crystal; space group; case; method; remark; result
TiPtS₂Se₂; C2/m; -; vdW-DF-C09; doubtful; electronic density of states near the Fermi level (within about 0.2 eV) 0.179 states/eV per atom
WTaSTe₃; -; two-dimensional crystal; r2SCAN meta-GGA; -; electronic density of states near the Fermi level (within about 0.2 eV) 0.367 states/eV per atom
HfNbCN; R3m; -; DFT (PBEsol); -; "electronic density of states near the Fermi level (within about 0.2 eV) 0.326 states/eV per atom; mean Fermi velocity ⟨v_F⟩ 6.881 10⁵ m/s; free-carrier plasma energy averaged over all directions 6.474 eV; intraband plasma frequency ω_p (E ∥ ab) 7.055 eV; Drude plasma energy ħω_p along the c axis 5.118 eV; direction-averaged ρλ 9.075 10⁻¹⁶ Ω m²"
YGaTl; P-62m; -; DFT (PBE); -; electronic density of states near the Fermi level (within about 0.2 eV) 0.649 states/eV per atom
Hf2Zr3N5; I4/mmm; on the lattice of Hf2Ti3N5; DFT (PBEsol); -; electronic density of states near the Fermi level (within about 0.2 eV) 0.277 states/eV per atom
RhNiCu intermetallic; I4mm; biaxially strained by +2% in the (001) plane; rSCAN; -; "electronic density of states near the Fermi level (within about 0.2 eV) 0.945 states/eV per atom; mean Fermi velocity ⟨v_F⟩ 3.523 10⁵ m/s; degree of spin polarisation around E_F -58.20 %; max. atomic spin moment m_s 0.824 μB"
niobium vanadium nitride (Nb₂VN₃); Cm; uniaxial strain ε = +3% along [001]; DFT (PBE); -; "electronic density of states near the Fermi level (within about 0.2 eV) 0.154 states/eV per atom; strain-induced change in total energy 12.85 meV atom⁻¹; σ (uniaxial, tension positive) 13.22 GPa"
Ti2AlN; P63/mmc; +1% biaxial strain in the (10-10) plane, other dimensions held; DFT-LDA; -; electronic density of states near the Fermi level (within about 0.2 eV) 0.469 states/eV per atom
PtNi3Al4; Pm; -; r2SCAN+rVV10; -; electronic density of states near the Fermi level (within about 0.2 eV) 0.335 states/eV per atom
hafnium zirconium molybdenum nitride (Hf₂ZrMoN₄); P3m1; P = 5 GPa; DFT (PBEsol); -; electronic density of states near the Fermi level (within about 0.2 eV) 0.396 states/eV per atom
barium niobium zirconium oxide (Ba₂NbZrO₆); P4/mmm; +6.75% shear, axes [110] and [001]; DFT (PBE); -; "electronic density of states near the Fermi level (within about 0.2 eV) 0.233 states/eV per atom; strain-induced change in total energy 16.58 meV atom⁻¹; shearing stress (τ) 5.388 GPa"
tantalum tungsten carbide (Ta₃W₂C₅); I4/mmm; P = 6 GPa; DFT (PBE); -; electronic density of states near the Fermi level (within about 0.2 eV) 0.340 states/eV per atom